Relaxed structures from a DFT study of interstitial Zn at the Al core of the 90° Shockley partial in AlAs (F-43m)

They can include metastable forms and reference structures, such as a clean host or a free molecule. Learned potentials proposed many of the starting structures, and made any amorphous part.

The defect in the dipole's cell (Al288As288Zn, charge +3, net moment 1 μB), relaxed in r2SCAN:
577
Lattice="19.6482 -19.728 0.0167 22.0094 19.728 -0.0284 0 0 16.0645" pbc="T T T"
As 10.99 -10.274 0.019
As 17.976 -10.27 0.006
Al 20.296 -9.447 0.005
As 20.341 -6.985 0.007
As 27.229 -6.996 0.005
Al 8.608 -6.156 0.011
Al 22.66 -6.156 0.004
Al 29.539 -6.213 0.026
As 8.517 -3.686 0.008
As 22.795 -3.694 0.002
As 29.606 -3.748 0.02
Al 18.225 -2.873 0
As 3.444 -0.424 0.004
Al 7.897 0.437 0.027
As 35.473 2.829 0.006
As 7.587 2.889 -0.006
As 21.2 2.877 -0.003
As 14.405 3.028 -0.002
Al 23.533 3.716 -0.006
Al 16.711 3.772 0.009
As 30.652 6.113 0.037
As 16.754 6.204 0.013
As 23.637 6.173 0
Al 12.162 6.989 -0.013
Al 19.059 7.007 0.005
Al 25.968 6.985 0.004
Al 32.988 6.962 0.001
As 12.154 9.421 -0.002
As 25.999 9.449 -0.001
As 19.067 9.455 0.008
Al 14.459 10.219 0.033
Al 21.369 10.282 -0.003
Al 28.326 10.266 0.009
As 21.323 12.741 -0.01
As 28.297 12.737 -0.01
Al 16.721 13.481 -0.002
Al 23.629 13.561 -0.016
Al 30.637 3.63 0.098
As 14.43 12.661 0.077
Al 31.923 -3.02 0.232
Al 14.152 0.62 0.209
As 32.48 -0.612 0.744
Al 11.818 0.574 1.234
As 34.782 -0.62 1.746
As 12.267 -3.589 1.862
As 28.852 -0.474 1.943
Al 24.38 0.43 1.936
As 10.944 2.932 1.937
As 16.975 -16.845 2.006
Al 19.282 -16.011 2.008
As 19.169 -13.556 2.011
As 26.047 -13.496 1.99
Al 14.476 -12.766 2.016
Al 21.474 -12.727 2.009
As 14.475 -10.281 2.011
As 21.448 -10.272 2.01
As 28.333 -10.262 2.002
Al 16.812 -9.453 2.015
Al 30.652 -9.515 2.015
Al 9.828 -9.42 2.03
Al 23.751 -9.438 2.01
As 30.643 -7.087 2.019
As 16.858 -6.98 2.02
As 23.788 -6.985 2.01
As 9.843 -6.919 2.015
Al 19.197 -6.162 2.016
Al 26.097 -6.179 2.009
Al 12.195 -6.092 1.953
As 5.02 -3.682 2.018
As 19.335 -3.697 2.02
As 26.197 -3.719 2.003
Al 35.151 -3.051 2.017
Al 21.678 -2.858 2.006
Al 28.504 -2.932 2.018
Al 7.339 -2.831 2.041
Al 14.726 -2.844 1.987
As 22.026 -0.408 1.988
Al 4.556 0.439 2.008
Al 17.601 0.415 2.035
Al 39.325 0.432 1.957
As 4.194 2.882 1.989
As 17.78 2.873 2.014
As 24.698 2.879 1.993
Al 34.197 3.582 2.018
Al 20.089 3.713 2.012
Al 27.065 3.68 2.003
Al 6.429 3.801 1.96
Al 13.281 3.785 2.014
As 27.142 6.149 2.008
As 34.149 6.079 2
As 13.281 6.213 2.017
As 20.182 6.168 2.013
Al 8.693 7.037 1.962
Al 15.605 6.985 2.022
Al 22.494 7.001 2.01
Al 29.487 6.954 2.048
As 15.607 9.425 2.037
As 29.514 9.443 2.018
As 22.522 9.462 2.007
Al 17.908 10.25 2.017
Al 24.839 10.283 2.006
As 17.867 12.703 2.016
As 24.807 12.75 1.997
Al 20.157 13.544 2
Al 27.125 13.575 1.998
As 20.038 16.004 1.983
Al 22.322 16.847 1.976
As 22.005 19.305 1.963
Al 32.935 -6.306 2.126
As 6.929 -0.372 2.104
As 15.323 -0.441 2.063
As 31.767 2.781 2.153
As 32.892 -3.872 2.268
Al 31.082 0.411 2.478
Zn 9.986 0.901 3.111
As 11.933 -0.484 3.729
Al 11.174 -2.867 3.94
As 38.123 -0.425 3.908
Al 27.705 0.416 3.899
Al 35.74 0.416 3.88
As 20.43 -16.85 4.018
Al 22.714 -16.005 4.022
As 15.676 -13.566 4.019
As 22.618 -13.556 4.02
Al 18 -12.739 4.019
Al 24.905 -12.715 4.019
As 10.992 -10.283 4.031
As 17.979 -10.277 4.019
As 24.878 -10.273 4.019
Al 20.299 -9.452 4.019
Al 27.181 -9.48 4.013
Al 13.316 -9.416 4.013
As 20.343 -6.992 4.019
As 27.184 -7.046 4.018
As 13.342 -6.92 3.994
Al 29.501 -6.335 4.026
Al 22.659 -6.159 4.018
Al 15.704 -6.137 4.027
Al 8.679 -6.049 4.025
As 29.493 -3.918 4.01
As 36.286 -3.774 4.047
As 15.813 -3.664 4.04
As 22.788 -3.7 4.014
As 8.701 -3.511 4.02
Al 3.785 -2.878 4.016
Al 18.204 -2.857 4.027
Al 25.108 -2.876 4.008
As 3.442 -0.421 4.002
As 25.401 -0.421 3.98
Al 1.112 0.427 3.989
Al 14.224 0.433 4.041
Al 20.939 0.426 4.032
As 28.215 2.839 4.033
As 14.351 2.881 4
As 21.216 2.877 4.017
As 35.453 2.857 4.005
As 7.503 3.112 4.019
Al 16.666 3.708 4.018
Al 23.548 3.713 4.006
Al 37.793 3.7 3.981
Al 9.813 3.872 3.994
As 16.727 6.156 4.027
As 23.651 6.175 4.012
As 9.851 6.283 3.974
Al 12.164 7.036 4.021
Al 19.038 6.981 4.019
Al 25.981 6.997 4.014
Al 32.99 6.951 4.015
As 19.056 9.433 4.02
As 12.152 9.462 4.022
As 26.022 9.471 4.01
Al 21.359 10.27 4.015
Al 28.352 10.305 4.018
As 21.316 12.729 4.008
As 28.356 12.799 4.002
Al 16.724 13.499 4.033
Al 23.62 13.554 4.002
As 23.497 16.014 3.987
Al 18.881 16.85 3.981
As 18.594 -0.414 4.091
Al 30.623 3.623 4.15
As 30.648 6.106 4.08
Al 14.469 10.215 4.052
As 14.45 12.646 4.093
Al 7.803 0.707 4.17
Al 31.704 -3.044 4.27
As 31.19 -0.626 4.804
Al 10.607 0.598 5.574
As 28.88 -0.619 5.78
As 34.811 -0.482 5.922
Al 39.296 0.422 5.929
As 10.97 2.978 5.946
As 16.954 -16.853 6.021
Al 19.268 -16.02 6.026
As 19.16 -13.563 6.03
Al 14.511 -12.726 6.028
Al 21.467 -12.735 6.032
As 14.491 -10.254 6.019
As 21.44 -10.279 6.031
As 28.336 -10.252 6.025
Al 30.65 -9.49 6.049
Al 9.828 -9.423 6.038
Al 16.825 -9.444 6.026
Al 23.743 -9.449 6.029
As 16.87 -6.979 6.023
As 23.773 -6.999 6.029
As 9.841 -6.923 6.032
Al 19.206 -6.163 6.027
Al 26.083 -6.209 6.029
Al 12.191 -6.097 6.024
As 26.159 -3.759 6.025
As 5.013 -3.697 6.014
As 19.344 -3.703 6.027
As 12.259 -3.595 6.029
Al 28.469 -3.038 6.007
Al 21.685 -2.864 6.026
Al 35.128 -2.946 6.036
Al 7.331 -2.845 6.014
As 22.038 -0.417 6.037
Al 4.494 0.437 6.025
Al 24.36 0.441 6.01
As 4.197 2.888 6.019
As 17.756 2.867 6.032
As 24.681 2.888 6.023
Al 20.078 3.701 6.022
Al 27.035 3.702 6.02
Al 34.275 3.693 6.048
Al 13.29 3.754 6.01
As 13.292 6.192 6.012
As 20.176 6.16 6.026
As 27.132 6.166 6.028
As 34.197 6.158 6.022
Al 8.699 7.044 6.002
Al 15.605 6.982 6.039
Al 22.491 6.992 6.02
As 22.521 9.454 6.02
As 29.509 9.457 6.033
Al 17.913 10.24 6.03
Al 24.838 10.275 6.018
As 17.878 12.688 6.029
As 24.803 12.741 6.007
Al 20.16 13.551 6.014
Al 27.121 13.563 6.006
As 20.038 16.014 5.993
Al 22.323 16.854 5.992
As 22.004 19.313 5.962
As 26.047 -13.477 6.051
As 30.643 -7.058 6.056
Al 32.946 -6.295 6.113
Al 14.682 -2.812 6.064
As 6.81 -0.407 6.072
Al 17.407 0.422 6.083
Al 6.429 3.823 6.068
Al 29.475 6.975 6.064
As 15.61 9.423 6.057
As 32.911 -3.858 6.198
As 15.007 -0.36 6.199
As 31.945 2.832 6.172
Al 32.598 0.454 6.487
As 10.178 -0.449 7.725
Al 10.847 -2.851 7.942
Al 27.948 0.42 7.916
Al 35.964 0.397 7.883
As 20.428 -16.853 8.036
Al 22.714 -16.01 8.045
As 15.677 -13.558 8.04
As 22.625 -13.554 8.041
Al 18 -12.732 8.04
As 17.976 -10.27 8.039
As 24.893 -10.236 8.043
Al 13.323 -9.439 8.033
Al 20.297 -9.447 8.039
Al 27.203 -9.441 8.036
As 13.367 -6.959 8.014
As 20.341 -6.986 8.04
As 27.229 -6.993 8.04
Al 8.607 -6.157 8.043
Al 15.72 -6.158 8.034
Al 22.66 -6.157 8.039
As 36.279 -3.797 8.024
As 8.519 -3.69 8.038
As 15.853 -3.696 8.034
As 22.796 -3.695 8.036
Al 3.81 -2.874 8.033
Al 18.219 -2.873 8.038
Al 25.12 -2.863 8.028
As 18.572 -0.428 8.048
As 25.565 -0.418 7.956
As 38.269 -0.436 7.968
Al 1.106 0.422 8.022
Al 20.901 0.426 8.025
As 35.473 2.83 8.039
As 7.619 2.914 8.008
As 21.197 2.876 8.035
As 28.245 2.859 8.006
As 14.411 3.013 8.031
Al 23.531 3.715 8.03
Al 37.795 3.708 8.014
Al 9.866 3.81 7.98
Al 16.703 3.767 8.038
As 9.855 6.236 7.989
As 16.758 6.203 8.045
As 23.636 6.172 8.033
Al 12.166 7.006 8.021
Al 19.059 7.007 8.036
Al 25.967 6.984 8.037
Al 32.988 6.963 8.033
As 12.157 9.435 8.027
As 25.999 9.449 8.031
As 19.069 9.456 8.041
Al 21.371 10.283 8.029
Al 28.325 10.265 8.041
As 21.325 12.743 8.022
As 28.297 12.736 8.021
Al 16.723 13.484 8.03
Al 23.631 13.563 8.017
As 23.513 16.025 8.001
Al 18.885 16.828 8.006
Al 24.903 -12.676 8.051
As 10.989 -10.274 8.051
Al 29.54 -6.211 8.058
As 29.607 -3.747 8.052
As 3.464 -0.418 8.06
Al 7.915 0.463 8.054
Al 30.637 3.63 8.131
As 30.652 6.112 8.069
Al 14.463 10.226 8.065
As 14.432 12.668 8.109
Al 31.924 -3.019 8.264
Al 13.989 0.618 8.287
As 32.481 -0.611 8.775
Al 11.652 0.644 9.37
As 34.781 -0.62 9.778
As 12.256 -3.578 9.906
As 10.98 2.954 9.95
As 16.975 -16.845 10.04
Al 19.281 -16.011 10.044
As 19.169 -13.556 10.045
As 26.065 -13.519 10.034
Al 14.474 -12.766 10.049
Al 21.473 -12.727 10.046
As 14.475 -10.282 10.045
As 21.448 -10.272 10.045
As 28.337 -10.268 10.037
Al 16.81 -9.453 10.048
Al 30.653 -9.514 10.048
As 23.788 -6.984 10.046
As 9.842 -6.921 10.048
Al 19.196 -6.163 10.048
Al 26.098 -6.18 10.045
Al 12.189 -6.079 9.991
As 5.024 -3.684 10.048
As 26.199 -3.721 10.037
Al 35.151 -3.05 10.049
Al 21.677 -2.859 10.039
Al 14.706 -2.832 10.023
As 28.855 -0.475 9.975
As 22.028 -0.41 10.021
Al 24.381 0.43 9.968
Al 39.326 0.433 9.99
As 4.225 2.876 10.028
As 17.762 2.87 10.048
As 24.697 2.878 10.027
Al 34.196 3.582 10.05
Al 20.074 3.708 10.046
Al 27.064 3.68 10.035
Al 6.476 3.77 9.998
Al 13.247 3.827 10.006
As 27.141 6.148 10.041
As 34.148 6.079 10.032
As 13.301 6.249 10.043
As 20.177 6.164 10.045
Al 8.708 7.029 9.999
Al 22.49 6.999 10.042
As 29.513 9.442 10.05
As 22.52 9.46 10.039
Al 17.914 10.258 10.049
Al 24.838 10.282 10.038
As 17.87 12.709 10.049
As 24.807 12.748 10.028
Al 20.16 13.548 10.032
Al 27.126 13.573 10.031
As 20.041 16.007 10.015
Al 22.326 16.848 10.008
As 22.006 19.304 9.998
Al 9.827 -9.42 10.062
Al 23.751 -9.436 10.051
As 30.644 -7.085 10.052
As 16.858 -6.982 10.053
As 19.335 -3.7 10.054
Al 28.506 -2.933 10.052
Al 7.347 -2.841 10.076
As 15.231 -0.426 10.118
Al 4.61 0.433 10.061
Al 17.528 0.415 10.081
Al 15.616 7.002 10.052
Al 29.486 6.954 10.081
As 15.616 9.439 10.068
Al 32.936 -6.305 10.159
As 7.007 -0.376 10.15
As 31.766 2.78 10.186
As 32.892 -3.871 10.3
Al 31.084 0.41 10.511
As 11.661 -0.377 11.706
As 38.118 -0.426 11.938
Al 27.708 0.416 11.931
Al 35.737 0.416 11.912
As 20.439 -16.851 12.049
Al 22.727 -16.01 12.049
Al 27.186 -9.489 12.049
Al 13.314 -9.414 12.045
As 13.339 -6.917 12.026
As 29.493 -3.921 12.043
As 22.79 -3.7 12.045
Al 3.788 -2.885 12.046
Al 25.109 -2.876 12.04
Al 11.156 -2.795 11.964
As 3.452 -0.428 12.029
As 25.406 -0.422 12.01
Al 1.12 0.426 12.019
As 14.311 2.876 12.004
As 21.209 2.876 12.049
As 35.451 2.857 12.037
As 7.6 3.025 12.034
Al 16.628 3.696 12.045
Al 23.542 3.711 12.038
Al 37.79 3.7 12.013
Al 9.892 3.821 11.969
As 9.862 6.247 12.002
As 23.648 6.174 12.045
Al 12.163 7.034 12.045
Al 25.979 6.995 12.046
Al 32.989 6.951 12.048
As 26.019 9.468 12.043
Al 21.357 10.267 12.047
As 21.315 12.727 12.04
As 28.353 12.793 12.034
Al 23.62 13.551 12.034
As 23.498 16.012 12.019
Al 18.881 16.849 12.013
As 15.674 -13.567 12.051
As 22.624 -13.56 12.052
Al 17.997 -12.739 12.05
Al 24.915 -12.727 12.05
As 10.991 -10.283 12.064
As 17.977 -10.277 12.051
As 24.883 -10.283 12.053
Al 20.297 -9.452 12.051
As 27.186 -7.054 12.053
As 20.343 -6.993 12.051
Al 29.502 -6.338 12.061
Al 22.658 -6.157 12.05
Al 8.676 -6.054 12.058
Al 15.701 -6.137 12.057
As 36.285 -3.774 12.079
As 15.807 -3.666 12.067
As 8.699 -3.529 12.053
Al 18.196 -2.86 12.058
As 18.585 -0.417 12.106
Al 14.031 0.421 12.068
Al 20.931 0.424 12.058
As 28.216 2.839 12.065
As 16.72 6.149 12.058
As 30.648 6.106 12.112
Al 19.03 6.975 12.051
As 19.054 9.429 12.053
As 12.152 9.461 12.056
Al 14.469 10.215 12.083
Al 28.35 10.302 12.05
As 14.449 12.646 12.126
Al 16.724 13.499 12.065
Al 7.933 0.631 12.196
Al 30.623 3.624 12.182
Al 31.704 -3.046 12.304
As 31.191 -0.627 12.836
Al 10.481 0.637 13.565
As 28.88 -0.62 13.812
As 14.49 -10.255 14.049
Al 12.186 -6.084 14.05
As 5.008 -3.706 14.048
As 12.246 -3.58 14.045
Al 28.469 -3.039 14.039
Al 7.327 -2.864 14.041
As 34.81 -0.484 13.954
Al 4.502 0.434 14.046
Al 24.363 0.442 14.037
Al 39.292 0.421 13.956
As 4.215 2.883 14.041
As 10.968 2.976 13.992
Al 13.284 3.752 14.02
As 13.289 6.189 14.043
Al 8.712 7.016 14.024
Al 24.836 10.271 14.05
As 24.8 12.736 14.04
Al 20.158 13.549 14.045
Al 27.119 13.556 14.037
As 20.037 16.012 14.025
Al 22.322 16.852 14.023
As 21.998 19.31 13.983
As 16.953 -16.854 14.05
Al 19.267 -16.02 14.052
As 19.159 -13.563 14.06
As 26.063 -13.518 14.068
Al 14.509 -12.727 14.06
Al 21.465 -12.735 14.058
As 21.439 -10.279 14.061
As 28.34 -10.275 14.059
Al 30.649 -9.499 14.083
Al 9.828 -9.423 14.071
Al 16.824 -9.445 14.058
Al 23.742 -9.449 14.055
As 30.642 -7.065 14.09
As 16.87 -6.981 14.053
As 23.773 -6.999 14.059
As 9.84 -6.924 14.065
Al 32.944 -6.299 14.146
Al 19.206 -6.164 14.058
Al 26.083 -6.21 14.06
As 26.159 -3.76 14.057
As 19.345 -3.705 14.054
Al 21.685 -2.864 14.055
Al 35.127 -2.948 14.068
Al 14.67 -2.821 14.09
As 6.824 -0.427 14.09
As 22.043 -0.417 14.058
Al 17.404 0.422 14.089
As 17.74 2.868 14.057
As 24.682 2.888 14.053
Al 20.067 3.699 14.052
Al 27.036 3.703 14.051
Al 34.274 3.693 14.08
Al 6.471 3.772 14.062
As 20.171 6.158 14.058
As 27.132 6.165 14.06
As 34.196 6.157 14.055
Al 15.602 6.981 14.067
Al 22.488 6.989 14.052
Al 29.475 6.975 14.096
As 15.608 9.421 14.089
As 22.518 9.451 14.053
As 29.509 9.456 14.065
Al 17.911 10.239 14.061
As 17.876 12.687 14.061
As 32.91 -3.861 14.231
As 15.001 -0.368 14.169
As 31.944 2.831 14.205
Al 32.598 0.453 14.52
As 10.187 -0.439 15.783
Al 27.947 0.42 15.948
Al 35.963 0.396 15.915
As 13.368 -6.958 16.037
Al 10.846 -2.852 15.97
As 18.59 -0.428 16.049
As 25.563 -0.417 15.987
As 38.268 -0.437 15.998
Al 1.092 0.421 16.041
Al 20.915 0.427 16.044
As 28.245 2.859 16.037
Al 37.795 3.708 16.044
Al 9.817 3.786 15.985
As 9.853 6.213 16.037
As 23.509 16.022 16.033
Al 18.883 16.826 16.038
As 20.426 -16.853 16.059
Al 22.711 -16.008 16.059
As 15.677 -13.559 16.071
As 22.624 -13.553 16.064
Al 18 -12.733 16.071
Al 24.904 -12.683 16.056
As 24.893 -10.241 16.063
Al 13.323 -9.439 16.062
Al 27.203 -9.445 16.06
Al 15.721 -6.161 16.063
As 36.278 -3.8 16.056
As 15.857 -3.698 16.055
Al 3.806 -2.878 16.062
Al 25.119 -2.861 16.058
